Simulation summary

Task: estimate the harmonic transition-state theory on RPBE//rev-vdW-DF2 result for the reaction Rh(EtCp)(chd)* → Rh(cyclo[C(CHCH3)CHCHCHCH])(chd)* + H* on Rh(211) precovered with 7.9 NH per nm² (1.78 nm² cell, chd: 1,3-cyclohexadiene) (remark: may be too fast, as any rise to the separated fragments isn't counted; the reactant is unbound in this method, so this means little).
Answer: log10 of the forward rate constant in s⁻¹ at 200 °C 2.7, log10 of the forward rate constant in s⁻¹ at 300 °C 4.4 and log10 of the forward rate constant in s⁻¹ at 400 °C 5.5

Q: What does harmonic transition-state theory on RPBE//rev-vdW-DF2 give for the transfer of one hydrogen atom from H<sub>2</sub>O* to the surface, leaving OH*, on Ir(111) initially covered with 1.9 Cp rings/nm² (periodic surface cell of 1.61 square nanometres) (remark: the layer rearranges into a lower form than its reference; the layer has a lower arrangement that the search missed; counts from the reactant's rearranged layer; the top may be too high, as its layer is in a higher form than the reactant's)?
A: The log10 of the forward rate constant in s⁻¹ at 200 °C is 5.8, the log10 of the forward rate constant in s⁻¹ at 300 °C is 6.8 and the log10 of the forward rate constant in s⁻¹ at 400 °C is 7.6.

Task: estimate the harmonic transition-state theory on r²SCAN+rVV10//rev-vdW-DF2 result for the dissociation of adsorbed MoO<sub>2</sub> into adsorbed MoO and O on C-precovered Mo(110) (7.1 C atoms per nm²) (periodic surface cell of 1.12 square nanometres) (remark: the same calculation in rev-vdW-DF2 missed its lab check on clean surfaces' barriers; the surface itself rearranges; the layer has a lower arrangement that the search missed; the search may have missed a lower arrangement of the layer; may include a further rebuilding of the surface).
Answer: log10 of the forward rate constant in s⁻¹ at 200 °C -2.2, log10 of the forward rate constant in s⁻¹ at 300 °C 0.5 and log10 of the forward rate constant in s⁻¹ at 400 °C 2.4

Q: What does harmonic transition-state theory on optB88-vdW//rev-vdW-DF2 give for the reaction Ru(chd)(CO)* → Ru(chd)* + CO* on Ru(10-15) (chd: 1,3-cyclohexadiene) (remark: the same calculation in rev-vdW-DF2 missed its lab check on barriers; an adsorbate's ring lies on the surface, and has nearly left its metal)?
A: The log10 of the forward rate constant in s⁻¹ at 200 °C is 13.0, the log10 of the forward rate constant in s⁻¹ at 300 °C is 13.1 and the log10 of the forward rate constant in s⁻¹ at 400 °C is 13.1.